Simulation summary

optB86b-vdW predicts that an R-type GaSe bilayer shifted halfway from AbbA BccB to AbbA CaaC stacking (under a vertical pressure of 2 GPa, sites lettered from the bottom, anions in capitals) (remark: not checked against measurements; sensitive to the choice of valence shells) has a ΔE (ΔH) relative to AbbA BccB stacking of 32.31 meV per unit cell and a spacing of the atomic planes bounding the van der Waals gap of 3.031 Å.